First-principles data

Formula & Symmetry & Case & Functional & Remark & WF [eV] \\
\hline
ordered CuSe$_{0.5}$Te$_{0.5}$ & Pmm2 & two-dimensional (2D) nanosheet, 1 layer & r²SCAN+rVV10 & doubtful & 5.32 \\